Relaxed structures from a DFT study of an adlayer of acac on Al-terminated Ni2Al3(10-11)

They can include metastable forms and reference structures, such as a clean host or a free molecule. Learned potentials proposed many of the starting structures, and made any amorphous part.

A slab (Al96C40H56Ni48O16), relaxed in rev-vdW-DF2 with the first 80 atoms held:
256
Lattice="14.4624 0 0 -5.5086 13.3723 0 0 0 27.5" pbc="T T F"
Al 3.022 0.398 6
Al 11.372 2.069 6
Al 5.26 3.741 6
Al -0.852 5.412 6
Al 7.498 7.084 6
Al 1.386 8.755 6
Al 9.737 10.427 6
Al 3.625 12.099 6
Al 5.679 1.039 6.107
Al 8.526 1.554 6.054
Al -0.432 2.711 6.107
Al 2.414 3.226 6.054
Al 7.918 4.382 6.107
Al 10.764 4.897 6.054
Al 1.806 6.054 6.107
Al 4.652 6.569 6.054
Al 10.156 7.725 6.107
Al -1.46 8.24 6.054
Al 4.044 9.397 6.107
Al 6.891 9.912 6.054
Al -2.068 11.068 6.107
Al 0.779 11.583 6.054
Al 6.283 12.74 6.107
Al -5.333 13.255 6.054
Ni 1.365 1.507 7.418
Ni 9.716 3.178 7.418
Ni 3.604 4.85 7.418
Ni -2.508 6.521 7.418
Ni 5.842 8.193 7.418
Ni -0.27 9.864 7.418
Ni 8.081 11.536 7.418
Ni 1.969 13.207 7.418
Ni 10.133 0.478 7.528
Ni 4.022 2.149 7.528
Ni 12.372 3.821 7.528
Ni 6.26 5.492 7.528
Ni 0.148 7.164 7.528
Ni 8.498 8.835 7.528
Ni 2.386 10.507 7.528
Ni -3.725 12.178 7.528
Al 5.819 0.945 8.839
Al -0.292 2.617 8.839
Al 8.058 4.288 8.839
Al 1.946 5.96 8.839
Al 10.296 7.631 8.839
Al 4.184 9.303 8.839
Al -1.928 10.974 8.839
Al 6.423 12.646 8.839
Al 2.973 0.43 8.892
Al 8.477 1.587 8.946
Al 11.324 2.102 8.892
Al 2.365 3.258 8.946
Al 5.212 3.773 8.892
Al 10.716 4.929 8.946
Al -0.9 5.445 8.892
Al 4.604 6.601 8.946
Al 7.45 7.116 8.892
Al -1.508 8.273 8.946
Al 1.338 8.788 8.892
Al 6.843 9.944 8.946
Al 9.689 10.459 8.892
Al 0.73 11.616 8.946
Al 3.577 12.131 8.892
Al -5.381 13.287 8.946
Ni 10.275 0.383 10.257
Ni 4.163 2.054 10.257
Ni 12.514 3.726 10.257
Ni 6.402 5.397 10.257
Ni 0.29 7.069 10.257
Ni 8.64 8.74 10.257
Ni 2.529 10.412 10.257
Ni -3.583 12.083 10.257
Ni 12.932 1.025 10.366
Ni 6.82 2.696 10.366
Ni 0.708 4.368 10.366
Ni 9.058 6.04 10.366
Ni 2.946 7.711 10.366
Ni -3.166 9.383 10.366
Ni 5.185 11.054 10.366
Ni -0.927 12.726 10.366
Al 10.836 4.851 11.637
Al 6.967 9.88 11.65
Al 2.877 0.49 11.671
Al 8.589 1.501 11.653
Al 11.286 2.157 11.742
Al 2.489 3.188 11.707
Al 5.12 3.792 11.733
Al -0.97 5.491 11.726
Al 4.729 6.49 11.691
Al 7.38 7.183 11.668
Al -1.374 8.191 11.71
Al 1.269 8.827 11.705
Al 4.145 9.313 11.705
Al 9.625 10.505 11.711
Al 0.854 11.519 11.691
Al 3.499 12.166 11.718
Al -5.289 13.209 11.676
Al 5.733 0.995 11.783
Al -0.385 2.684 11.822
Al 7.99 4.34 11.757
Al 1.901 5.986 11.779
Al 10.258 7.671 11.761
Al -1.988 11.005 11.772
Al 6.346 12.722 11.826
Ni 9.628 3.196 13.12
Ni 5.707 8.209 13.142
Ni 5.344 10.956 13.114
Ni 1.211 1.599 13.248
Ni 6.949 2.654 13.157
Ni 0.936 4.244 13.246
Ni 9.21 5.924 13.169
Ni 3.088 7.607 13.203
Ni -0.738 12.589 13.201
Ni 1.829 13.275 13.225
Ni 13.11 0.888 13.279
Ni 3.581 5.015 13.315
Ni -2.596 6.623 13.281
Ni -2.97 9.243 13.256
Ni -0.378 9.945 13.284
Ni 7.964 11.552 13.275
Al 2.991 0.385 14.245
Al 5.653 4.361 14.227
Al 7.295 6.797 14.233
Al 11.152 1.559 14.349
Al -0.808 5.442 14.34
Al 1.339 8.758 14.311
Al 9.751 10.382 14.317
Al 3.795 12.373 14.307
Al 10.911 4.75 14.353
Al 7.181 9.539 14.409
Al 3.907 9.574 14.444
Al 8.51 1.522 14.492
Al -5.087 13.041 14.472
Al 5.598 1.152 14.64
Al 2.758 3.167 14.595
Al 10.04 7.687 14.649
Al 1.041 11.496 14.635
Al 1.838 6.014 14.722
Al -1.298 8.131 14.701
Al -2.041 11.091 14.654
Al -0.365 2.522 14.918
Al 8.269 4.262 14.9
O 3.856 1.779 15.008
Al 4.635 6.883 15.045
Al 6.451 12.129 15.145
O -1.596 3.931 15.16
O 4.445 8.591 15.916
O 6.417 10.335 15.893
O 8.77 2.655 16.051
C 11.605 4.024 16.062
O 0.461 0.101 16.206
O 2.386 3.94 16.229
O -1.885 11.387 16.441
C 11.174 2.666 16.519
O 8.491 5.214 16.511
O 1.822 6.659 16.475
O 10.092 7.634 16.492
O -1.465 8.48 16.47
O 1.089 11.64 16.45
C 6.006 1.276 16.601
C 9.878 2.193 16.677
H 4.884 3.133 16.716
H 6.612 3.35 16.692
O 4.884 6.064 16.651
O -0.206 2.574 16.829
H -2.414 5.988 16.82
H 7.115 7.816 16.789
O 6.573 12.782 16.852
H 11.89 2.083 17.112
C 5.821 2.684 17.08
H 8.245 9.158 17.087
H 3.834 11.017 17.076
C 12.018 4.95 17.181
C 4.769 9.058 17.234
C 6.21 9.76 17.191
H 8.567 0.65 17.346
H -4.098 11.299 17.272
H 10.307 0.241 17.432
C 7.291 8.718 17.398
H 2.713 9.669 17.374
H 8.605 11.17 17.375
C -5.121 13.143 17.44
C 2.377 3.92 17.519
H -1.442 4.684 17.54
C 1.016 12.345 17.535
C 6.257 0.363 17.596
C 9.57 1.031 17.567
H 2.68 1.797 17.584
C 3.704 10.067 17.622
C 1.851 6.35 17.734
C 9.83 7.53 17.749
C -1.312 8.714 17.73
C -1.638 11.221 17.704
C 8.749 5.261 17.775
C 9.477 11.705 17.776
C 4.97 6.6 17.881
C -0.161 2.086 18.026
H 11.316 4.909 18.026
C 6.407 12.152 18.04
H -1.786 13.336 18.029
H -3.701 9.433 18.131
C 2.778 2.669 18.241
H 5.838 2.771 18.182
C 2.045 5.065 18.25
H -0.614 6.739 18.237
C 4.85 7.911 18.19
C 6.286 10.822 18.233
H 7.898 3.315 18.285
H 1.15 8.312 18.275
C -1.306 9.993 18.299
C 0.168 0.773 18.378
C 9.257 6.416 18.372
H 7.344 8.403 18.445
H 6.278 0.742 18.632
H 9.583 1.349 18.624
H 3.828 2.738 18.559
C -1.274 7.517 18.642
C -1.909 12.406 18.596
C 8.57 4.073 18.688
H -2.274 7.066 18.699
C 1.733 7.489 18.705
C 10.179 8.68 18.66
H 3.753 10.285 18.697
H 9.556 3.605 18.847
H 6.256 5.142 18.757
H 1.285 10.605 18.794
C 1.4 11.692 18.837
H 2.747 7.859 18.909
H 9.521 11.521 18.858
H 12.039 0.722 19.006
H -0.125 4.01 19.015
H 4.538 4.79 18.978
C 5.279 5.6 18.96
H 9.259 9.142 19.044
H -2.941 12.371 18.979
H 2.179 2.525 19.149
H 2.453 11.924 19.075
C -0.545 3.006 19.162
H 12.82 3.11 19.201
H 4.974 8.191 19.24
H 2.058 4.976 19.337
H 6.178 10.478 19.266
C 6.358 13.047 19.27
H 0.159 0.51 19.434
H -1.175 10.023 19.383
H 9.263 6.434 19.464
H 10.747 8.337 19.536
H -1.247 12.419 19.472
H 8.213 4.405 19.673
H 1.29 7.163 19.655
H -0.958 7.787 19.657
H 0.8 12.093 19.666
H 5.376 12.97 19.763
H 5.312 6.075 19.951
H 7.119 12.748 20.006
H -0.21 2.603 20.128

A slab (Al96C40H56Ni48O16), relaxed in rev-vdW-DF2 with the first 80 atoms held:
256
Lattice="14.4624 0 0 -5.5086 13.3723 0 0 0 27.5" pbc="T T F"
Al 3.022 0.398 6
Al 11.372 2.069 6
Al 5.26 3.741 6
Al -0.852 5.412 6
Al 7.498 7.084 6
Al 1.386 8.755 6
Al 9.737 10.427 6
Al 3.625 12.099 6
Al 5.679 1.039 6.108
Al 8.526 1.554 6.054
Al -0.432 2.711 6.108
Al 2.414 3.226 6.054
Al 7.918 4.382 6.108
Al 10.764 4.897 6.054
Al 1.806 6.054 6.108
Al 4.652 6.569 6.054
Al 10.156 7.725 6.108
Al -1.46 8.24 6.054
Al 4.044 9.397 6.108
Al 6.891 9.912 6.054
Al -2.068 11.068 6.108
Al 0.779 11.583 6.054
Al 6.283 12.74 6.108
Al -5.333 13.255 6.054
Ni 1.365 1.507 7.418
Ni 9.716 3.178 7.418
Ni 3.604 4.85 7.418
Ni -2.508 6.521 7.418
Ni 5.842 8.193 7.418
Ni -0.27 9.864 7.418
Ni 8.081 11.536 7.418
Ni 1.969 13.207 7.418
Ni 10.133 0.478 7.528
Ni 4.022 2.149 7.528
Ni 12.372 3.821 7.528
Ni 6.26 5.492 7.528
Ni 0.148 7.164 7.528
Ni 8.498 8.835 7.528
Ni 2.386 10.507 7.528
Ni -3.725 12.178 7.528
Al 5.819 0.945 8.839
Al -0.292 2.617 8.839
Al 8.058 4.288 8.839
Al 1.946 5.96 8.839
Al 10.296 7.631 8.839
Al 4.184 9.303 8.839
Al -1.928 10.974 8.839
Al 6.423 12.646 8.839
Al 2.973 0.43 8.892
Al 8.477 1.587 8.946
Al 11.324 2.102 8.892
Al 2.365 3.258 8.946
Al 5.212 3.773 8.892
Al 10.716 4.929 8.946
Al -0.9 5.445 8.892
Al 4.604 6.601 8.946
Al 7.45 7.116 8.892
Al -1.508 8.273 8.946
Al 1.338 8.788 8.892
Al 6.843 9.944 8.946
Al 9.689 10.459 8.892
Al 0.73 11.616 8.946
Al 3.577 12.131 8.892
Al -5.381 13.287 8.946
Ni 10.275 0.383 10.257
Ni 4.163 2.054 10.257
Ni 12.514 3.726 10.257
Ni 6.402 5.397 10.257
Ni 0.29 7.069 10.257
Ni 8.64 8.74 10.257
Ni 2.529 10.412 10.257
Ni -3.583 12.083 10.257
Ni 12.932 1.025 10.366
Ni 6.82 2.696 10.366
Ni 0.708 4.368 10.366
Ni 9.058 6.04 10.366
Ni 2.946 7.711 10.366
Ni -3.166 9.383 10.366
Ni 5.185 11.054 10.366
Ni -0.927 12.726 10.366
Al 8.585 1.519 11.603
Al 10.835 4.825 11.634
Al -1.376 8.197 11.625
Al 0.851 11.501 11.64
Al 5.773 0.972 11.726
Al 11.278 2.13 11.722
Al 2.487 3.16 11.665
Al 5.14 3.8 11.739
Al 7.987 4.325 11.738
Al -0.968 5.46 11.696
Al 4.742 6.517 11.667
Al 10.25 7.676 11.7
Al 1.284 8.801 11.721
Al 4.158 9.334 11.73
Al 6.97 9.875 11.713
Al 9.582 10.499 11.697
Al -1.978 11.006 11.743
Al 3.518 12.179 11.686
Al -5.261 13.215 11.747
Al 2.939 0.474 11.814
Al -0.347 2.648 11.81
Al 1.903 5.999 11.774
Al 7.388 7.174 11.761
Al 6.374 12.706 11.831
Ni 9.646 3.223 13.098
Ni 9.178 5.958 13.097
Ni -2.59 6.554 13.127
Ni 3.108 7.613 13.13
Ni -0.756 12.559 13.143
Ni 0.952 4.276 13.205
Ni -3.017 9.322 13.153
Ni -0.315 9.896 13.231
Ni 5.367 10.944 13.217
Ni 1.874 13.22 13.159
Ni 1.24 1.522 13.297
Ni 6.963 2.618 13.277
Ni 3.578 4.923 13.254
Ni 5.733 8.273 13.257
Ni 13.08 0.954 13.382
Ni 7.996 11.657 13.356
Al -4.391 10.958 14.198
Al 8.737 1.362 14.289
Al -0.696 5.584 14.294
Al 3.688 12.162 14.303
Al 11.259 1.991 14.408
Al 10.262 7.705 14.443
Al -1.336 8.109 14.358
Al 1.368 8.648 14.365
Al 2.815 0.093 14.498
Al 5.716 0.902 14.487
Al 2.648 3.059 14.46
Al 5.345 3.886 14.451
Al 10.796 4.867 14.462
Al 7.416 6.967 14.456
Al 1.1 11.391 14.486
Al 4.733 6.579 14.585
Al 3.99 9.413 14.598
Al 7.1 9.816 14.612
Al -0.326 2.783 14.728
Al 8.107 4.327 14.666
Al 2.018 5.875 14.833
Al -1.789 10.941 14.763
Al 6.314 12.578 14.946
Al -5.377 13.329 15.017
O 7.994 8.421 15.434
O -1.108 4.295 15.55
O 1.533 7.488 15.889
O 9.408 4.107 16.011
O 7.508 5.756 15.954
O 5.066 0.729 16.124
C 11.987 4.41 16.055
C 3.634 0.883 16.248
C 9.291 8.167 16.169
O 6.592 10.733 16.157
C 3.312 2.418 16.266
O 5.386 3.59 16.335
O 0.884 11.589 16.257
O -0.033 1.943 16.363
O 4.602 6.806 16.36
O 3.732 9.596 16.394
C 11.419 3.098 16.495
O 2.319 5.03 16.487
H 9.305 10.337 16.456
C 10.036 3.081 16.566
H -2.348 6.509 16.612
O -1.725 10.659 16.588
H 8.171 2.087 16.725
H -3.579 9.557 16.674
O 6.106 13.342 16.68
C 9.807 9.427 16.83
O 9.014 12.616 16.773
H 2.396 2.53 16.861
H -0.826 8.469 16.93
H 11.981 2.314 17.003
C 4.465 2.985 16.971
H 0.565 9.547 17.015
H 9.596 1.051 17.093
C 11.931 5.531 17.094
C 8.251 6.033 17.093
C 1.011 7.491 17.124
C 9.169 2.052 17.197
C 9.049 7.114 17.178
H 6.377 8.393 17.327
H -2.75 12.569 17.335
C 0.155 8.621 17.437
C 0.724 12.076 17.435
C 3.068 0.231 17.509
H 6.878 0.696 17.536
H 10.929 5.569 17.534
C 6.456 10.525 17.454
H 2.69 12.893 17.469
C 4.491 6.966 17.637
C 3.564 9.282 17.649
C -0.21 2.047 17.666
C 1.966 5.329 17.712
H 2.169 0.774 17.819
H -0.101 4.201 17.757
C -1.379 10.836 17.831
H -1.79 5.432 17.9
H 9.642 9.41 17.919
C 6.021 12.914 17.914
C 1.706 13.092 17.91
H 7.512 4.212 17.982
H 5.537 5.146 18.014
C 1.21 6.46 18.007
C 6.716 9.175 18.014
C 8.918 12.977 18.019
H 9.584 7.239 18.126
C 8.176 5.047 18.233
C 3.871 8.061 18.229
H 7.791 9.003 18.16
H 5.451 1.703 18.278
H 9.008 2.263 18.269
C -0.492 3.356 18.328
H 3.545 11.308 18.315
C -0.291 11.595 18.263
C 6.127 11.574 18.291
H 3.775 0.236 18.351
C 4.825 2.603 18.383
H 12.886 3.505 18.432
H 9.176 4.639 18.449
C -0.163 0.922 18.465
C 5.263 6.061 18.537
H -0.006 8.714 18.517
H 1.979 10.475 18.478
H 2.08 3.37 18.635
C 3.068 10.355 18.567
H 11.46 1.554 18.748
H -2.324 9.091 18.661
C 2.338 4.418 18.839
H 6.191 6.581 18.818
H 8.835 10.939 18.753
H 5.431 3.373 18.873
C -2.231 10.168 18.872
H -3.249 10.572 18.859
C 11.227 0.521 19.024
H 3.965 2.337 19
H 3.415 4.456 19.025
H 0.833 6.593 19.021
H 6.221 9.064 18.986
H 1.777 13.13 19.007
C 9.07 11.946 19.101
H 7.814 5.51 19.162
H 10.159 0.472 19.3
H -0.076 3.357 19.344
H 3.758 8.008 19.313
H -0.236 11.831 19.328
H 6.018 11.345 19.352
H -0.249 1.074 19.541
H 4.727 5.851 19.473
H -4.354 11.969 19.471
H 3.291 10.11 19.615
H 1.829 4.735 19.759
H 11.801 0.256 19.923
H -1.807 10.299 19.876
H 8.424 12.189 19.957

A slab (Al96C40H56Ni48O16), relaxed in rev-vdW-DF2 with the first 80 atoms held:
256
Lattice="14.4624 0 0 -5.5086 13.3723 0 0 0 27.5" pbc="T T F"
Al 3.022 0.398 6
Al 11.372 2.069 6
Al 5.26 3.741 6
Al -0.852 5.412 6
Al 7.498 7.084 6
Al 1.386 8.755 6
Al 9.737 10.427 6
Al 3.625 12.099 6
Al 5.679 1.039 6.107
Al 8.526 1.554 6.054
Al -0.432 2.711 6.107
Al 2.414 3.226 6.054
Al 7.918 4.382 6.107
Al 10.764 4.897 6.054
Al 1.806 6.054 6.107
Al 4.652 6.569 6.054
Al 10.156 7.725 6.107
Al -1.46 8.24 6.054
Al 4.044 9.397 6.107
Al 6.891 9.912 6.054
Al -2.068 11.068 6.107
Al 0.779 11.583 6.054
Al 6.283 12.74 6.107
Al -5.333 13.255 6.054
Ni 1.365 1.507 7.418
Ni 9.716 3.178 7.418
Ni 3.604 4.85 7.418
Ni -2.508 6.521 7.418
Ni 5.842 8.193 7.418
Ni -0.27 9.864 7.418
Ni 8.081 11.536 7.418
Ni 1.969 13.207 7.418
Ni 10.133 0.478 7.528
Ni 4.022 2.149 7.528
Ni 12.372 3.821 7.528
Ni 6.26 5.492 7.528
Ni 0.148 7.164 7.528
Ni 8.498 8.835 7.528
Ni 2.386 10.507 7.528
Ni -3.725 12.178 7.528
Al 5.819 0.945 8.839
Al -0.292 2.617 8.839
Al 8.058 4.288 8.839
Al 1.946 5.96 8.839
Al 10.296 7.631 8.839
Al 4.184 9.303 8.839
Al -1.928 10.974 8.839
Al 6.423 12.646 8.839
Al 2.973 0.43 8.892
Al 8.477 1.587 8.946
Al 11.324 2.102 8.892
Al 2.365 3.258 8.946
Al 5.212 3.773 8.892
Al 10.716 4.929 8.946
Al -0.9 5.445 8.892
Al 4.604 6.601 8.946
Al 7.45 7.116 8.892
Al -1.508 8.273 8.946
Al 1.338 8.788 8.892
Al 6.843 9.944 8.946
Al 9.689 10.459 8.892
Al 0.73 11.616 8.946
Al 3.577 12.131 8.892
Al -5.381 13.287 8.946
Ni 10.275 0.383 10.257
Ni 4.163 2.054 10.257
Ni 12.514 3.726 10.257
Ni 6.402 5.397 10.257
Ni 0.29 7.069 10.257
Ni 8.64 8.74 10.257
Ni 2.529 10.412 10.257
Ni -3.583 12.083 10.257
Ni 12.932 1.025 10.366
Ni 6.82 2.696 10.366
Ni 0.708 4.368 10.366
Ni 9.058 6.04 10.366
Ni 2.946 7.711 10.366
Ni -3.166 9.383 10.366
Ni 5.185 11.054 10.366
Ni -0.927 12.726 10.366
Al 8.588 1.521 11.603
Al 10.835 4.827 11.636
Al -1.376 8.198 11.625
Al 0.848 11.502 11.637
Al 5.775 0.97 11.724
Al 11.278 2.131 11.723
Al 2.488 3.16 11.665
Al 5.141 3.8 11.738
Al 7.988 4.327 11.739
Al -0.97 5.462 11.693
Al 4.741 6.516 11.667
Al 10.25 7.678 11.702
Al 1.284 8.802 11.721
Al 4.157 9.333 11.73
Al 6.97 9.874 11.711
Al 9.583 10.499 11.696
Al -1.982 11.008 11.749
Al 3.519 12.179 11.684
Al -5.26 13.218 11.744
Al 2.941 0.474 11.816
Al -0.348 2.651 11.814
Al 1.903 5.997 11.774
Al 7.387 7.174 11.762
Al 6.375 12.706 11.83
Ni 9.649 3.228 13.101
Ni 9.178 5.963 13.1
Ni -2.592 6.555 13.129
Ni 3.105 7.611 13.13
Ni -0.753 12.555 13.144
Ni 0.954 4.273 13.205
Ni -3.014 9.32 13.154
Ni -0.318 9.896 13.237
Ni 5.368 10.944 13.213
Ni 1.88 13.224 13.155
Ni 1.244 1.524 13.302
Ni 6.966 2.621 13.276
Ni 3.581 4.922 13.25
Ni 5.728 8.275 13.259
Ni 8.002 11.653 13.348
Ni 13.078 0.961 13.378
Al -4.378 10.949 14.197
Al 8.739 1.368 14.291
Al -0.697 5.581 14.287
Al 3.7 12.172 14.3
Al 11.263 1.998 14.411
Al 5.349 3.889 14.449
Al 10.261 7.714 14.449
Al -1.339 8.108 14.358
Al 1.357 8.63 14.366
Al 2.826 0.086 14.498
Al 5.722 0.901 14.48
Al 2.655 3.06 14.464
Al 10.796 4.874 14.471
Al 7.413 6.973 14.458
Al 1.126 11.378 14.458
Al 4.73 6.581 14.585
Al 3.973 9.421 14.598
Al 7.096 9.82 14.607
Al 8.108 4.335 14.667
Al -0.314 2.78 14.752
Al 2.019 5.872 14.827
Al -1.772 10.936 14.806
Al 6.32 12.58 14.946
Al -5.368 13.315 14.966
O 7.989 8.429 15.434
O -1.098 4.305 15.555
O 1.517 7.475 15.894
O 9.421 4.127 16.008
O 7.511 5.767 15.958
O 5.079 0.718 16.118
C 11.997 4.418 16.057
O 6.586 10.748 16.147
C 3.647 0.876 16.247
C 9.285 8.186 16.172
O 0.849 11.529 16.224
C 3.333 2.41 16.263
O 5.403 3.588 16.332
O -0.023 1.982 16.398
O 4.603 6.778 16.364
O 3.719 9.573 16.4
H 9.293 10.359 16.431
C 11.427 3.109 16.497
O 2.321 5.016 16.47
C 10.045 3.1 16.571
H -2.334 6.516 16.622
H 8.173 2.127 16.738
H -3.603 9.581 16.719
O -1.74 10.648 16.664
O 9.015 12.647 16.71
O 6.103 13.352 16.678
C 9.777 9.453 16.839
H 2.416 2.526 16.856
H -0.888 8.407 16.912
H 11.986 2.323 17.007
C 4.489 2.973 16.968
H 0.488 9.503 17.044
H 9.589 1.077 17.101
C 11.942 5.536 17.1
C 8.253 6.049 17.097
C 0.971 7.452 17.119
C 9.171 2.081 17.207
C 9.047 7.132 17.181
H 6.302 8.401 17.295
H -2.741 12.566 17.333
H 2.738 12.842 17.312
H 6.945 0.671 17.405
C 0.085 8.56 17.435
C 6.413 10.529 17.439
C 0.755 12.066 17.388
C 3.083 0.226 17.509
H 10.939 5.576 17.539
C 4.469 6.937 17.638
C 3.528 9.248 17.65
C -0.214 2.042 17.698
C 1.958 5.299 17.697
H 2.188 0.773 17.824
H -0.131 4.191 17.841
C 1.776 13.072 17.79
H -1.78 5.429 17.906
H 9.562 9.462 17.919
C -1.331 10.849 17.883
C 5.998 12.918 17.907
H 7.52 4.226 17.986
H 5.538 5.133 18.03
C 1.181 6.416 17.994
C 6.656 9.171 17.988
C 8.955 12.964 17.971
H 9.582 7.26 18.129
H 7.728 8.981 18.125
C 8.179 5.065 18.238
C 3.826 8.024 18.224
H 3.793 0.226 18.349
H 5.485 1.679 18.259
H 9.019 2.293 18.28
H 3.502 11.268 18.337
C -0.234 11.625 18.261
C 6.07 11.574 18.277
C 4.86 2.58 18.374
C -0.518 3.33 18.394
C -0.145 0.89 18.463
H 12.858 3.468 18.497
H 9.18 4.663 18.459
C 5.246 6.045 18.549
H -0.097 8.62 18.514
H 1.934 10.432 18.478
H 2.06 3.339 18.621
C 3.023 10.312 18.574
H -2.767 9.416 18.669
H 11.472 1.555 18.751
C 2.338 4.384 18.817
H 6.163 6.58 18.837
H 8.416 11.069 18.843
H -4.318 11.418 18.797
H 5.47 3.347 18.864
H 1.893 13.139 18.882
C 11.221 0.526 19.022
H 4.004 2.313 18.997
H 3.419 4.404 18.98
H 0.789 6.531 19.005
H 6.162 9.059 18.961
C -2.102 10.213 19.016
C 9.159 11.865 18.965
H 7.81 5.529 19.164
H 10.153 0.495 19.298
H 3.697 7.963 19.306
H 5.944 11.341 19.335
H -0.143 11.881 19.319
H -0.104 3.313 19.411
H -0.219 1.007 19.545
H 4.703 5.828 19.48
H -2.7 10.973 19.542
H 3.237 10.056 19.621
H 1.853 4.709 19.747
H -1.406 9.802 19.762
H 11.793 0.247 19.918
H 9.111 12.246 19.994
